Calculated properties

| crystal | space group | case | theory | remark | result |
|---|---|---|---|---|---|
| clean W(110) | - | reaction TaCl5 → TaCl4* + Cl* at a full inhibitor layer of butanethiol (bound by BuSH → C4H9* + S* + ½ H2; 2.7 per nm²), simulation cell cross-section 1.48 nm² | rev-vdW-DF2//r²SCAN+rVV10 | not checked against measurements; other bonds change too; the inhibitors move aside, over an unknown barrier | reaction energy from the separated reactants to the adsorbed products -1.08 eV |
| Σ3 (110)//(114) asymmetric [1-10] tilt grain boundary in cubic diamond Si | - | - | r2SCAN | not checked against measurements; may depend on the cell's size | separation energy 2.70 J/m² |
| gaseous SnCl2(OMe) | - | name: dichloro(methoxo)tin | ωB97M-V//ωB97X-D3(BJ) | - | energy change of the cation on relaxation from the neutral geometry -0.96 eV; anion energy change on optimisation from the neutral molecule's geometry -0.85 eV |
| polar o-phase (Pca21) HfO2 containing uncompensated O vacancies at a site concentration of 1.56% | - | (111)-oriented film, +2% biaxial strain, Hf32O63 supercell | PBEsol | not checked against measurements | a-axis lattice constant 5.272 angstrom; lattice constant b 5.059 angstrom; lattice parameter c 5.066 angstrom |
| aqueous conversion of [Fe(C2O4)(H2O)4] (octahedral, quintet, ligand bound by 2 carboxyl O) to [Fe(C2O4)(H2O)5] (pentagonal bipyramidal, quintet, ligand bound by 2 carboxyl O) | - | balanced by liquid water; ligand, in any protonation state: oxalate | LC-ωPBE-D3(BJ)/SMD//B3LYP-D4 with no outer waters | not checked against measurements | ΔG⦵ at 25 °C 33.4 kJ mol⁻¹ |
| the aqueous equilibrium [Ge(OH)4] + C2H6O2 ⇌ [Ge(C2H5O2)(OH)3] + H2O | - | ligand, in any protonation state: ethylene glycol | PBE0-D3(BJ)/SMD//B3LYP-D4 with no outer waters | not checked against measurements, and ωB97M-V/SMD's mean absolute error on binding constants is 8.1 log units | logarithmic equilibrium constant log K at 25 °C -2.3 |
| CH3C(C)CH3 adsorbed on the (110) facet of Mo5Si3 with Si as the terminating layer | - | - | rev-vdW-DF2 | - | q_Bader(ads) -1.52 e; work-function difference between the surface with and without the adsorbate, one adsorbate per 1.01 nm² -0.50 eV; highest harmonic vibrational frequency of the adsorbate 3012 1/cm |
| C interstitial near SiO2 on polar-face 4H-SiC | - | 6.1 Å into the 4H-SiC from interface 2, the C face, (000-1), of 4H-SiC against SiO2, bonded to 1 C + 2 Si at charge +2, bonded to 4 Si at charge -2, Fermi level at the VBM of 4H-SiC, against graphite | HISS | one site in one model; a lower state of another sort isn't counted; the defect moves or rebonds away from this site; not checked against measurements | E^f (q = -1) 9.47 eV |
| YAG (YAG) | Ia-3d, #230 | Ga substituting for Y | r2SCAN | - | Bader charge of the Ga atom in charge state 0 1.96 e; Bader charge of the Ga atom in charge state -2 0.76 e |
| Mg at the coincidence interface of Mo(110) with β-Si3N4(0001) | - | substituting for Mo 0.8 Å from the interface plane, one solute atom per 1.05 nm², matched at 15:2 surface cells, rotated by 19.5°, Si3N4 strained by 3.6% and 1.5% | r2SCAN | not checked against measurements; an idealized interface, with no sites tried inside the Si3N4 | energy change on moving the solute from a substitutional site in bulk Mo to the segregation site -0.95 eV |
| methyl-terminated amorphous SiO2 with residual OH (2.8 Si-CH3 and 1.4 OH per nm²), a model of SiOCH | - | reaction O-H* + SiH2(NEt2)2 → O-SiH(NEt2)2* + H2 (SiH2(NEt2)2 = bis(diethylamino)silane), surface cell area 1.45 nm², p = 10 Pa | transition-state theory on r²SCAN+rVV10 | this method missed its lab check on sticking probabilities; one patch of a glass that a learned potential made; the slab may have a lower form; with estimated vibrations | log10 of the prefactor of the reaction from the adsorbed state in s⁻¹ at 250 °C 12.0; log10 of the first-order rate constant for reaction of the adsorbed species, in s⁻¹, at 250 °C -2.3 |
| clean C54 TiSi2(001) surface | - | surface Si atom (bonded to Si and Ti, and to 2 O of the adsorbate; 0.4 Å above the adsorbate-free surface's top heavy atom) beside reacted O2 (split into 2 × O (on Si and Ti)), θ = 0.64 nm⁻² | r²SCAN ΔSCF on r²SCAN+rVV10 geometries | its lab check passed, but had no case like this; the thin slab distorts; the surface is metastable, as it has a lower form; other products may be lower | Si 2p3/2 core-level binding energy (CLBE, Fermi-level reference, aligned to one measured peak) 100.42 eV; Si 2p3/2 core-level shift with respect to the substrate line 1.44 eV; Si 2p3/2 XPS shift due to initial-state effects, measured from the substrate's own peak 0.99 eV; relaxation contribution to the Si 2p3/2 chemical shift with respect to the substrate peak 0.45 eV |
| one Zr atom on free-standing pristine graphene | - | where it lands | r²SCAN+rVV10 | - | Bader partial charge of zirconium 0.84 e; Hirshfeld-partitioned spin magnetization on Zr 2.46 Bohr magnetons; total magnetic moment 3.25 Bohr magnetons; closest Zr–C distance 2.47 angstrom |
| inward diffusion of H at the stepped Ir(211) surface | - | the most weakly bound atom of an adsorbed layer of 9.6 H atoms/nm² (7 per cell), with the others left on the surface, from its most stable site on the surface to that up to 2.15 Å deep | r²SCAN+rVV10 on rescaled rev-vdW-DF2 geometries | not checked against measurements | overall energy barrier without zero-point correction 1.46 eV |
| gas-phase dissociative ionization e⁻ + Rh(CO)(CNMe) → Rh(CO)⁺ + CNMe + 2 e⁻ | - | CNMe: methyl isocyanide | PBE0-D3(BJ)//ωB97X-D3(BJ) | not checked against measurements | thermochemical threshold at 0 K 9.67 eV |
| one Mo atom on free-standing monolayer h-BN with a six-atom hole (one ring) whose 6 rim atoms each carry one H | - | - | rev-vdW-DF2 on r²SCAN+rVV10 geometries | the same calculation in r2SCAN+rVV10 missed its lab check; the top is a crossing of two electronic states | transition-state energy relative to the isolated atom, for passage through the sheet -0.07 eV; transition-state energy for passing through the sheet, relative to an adatom on the pristine sheet 0.19 eV |